When Rb3LuSb2O6 in P-3m1 is calculated with r2SCAN, the EFG Vzz (Lu) is -1.29 ×10²¹ V/m², the asymmetry parameter η of the Lu EFG tensor is 0.00, the abs(CQ) for Lu is 109 MHz, the maximum lutetium nuclear quadrupole resonance (NQR) frequency is 23.3 MHz, the EFG Vzz (Sb) is -30.2 ×10²¹ V/m² and the asymmetry parameter η of the Sb EFG tensor is 0.00.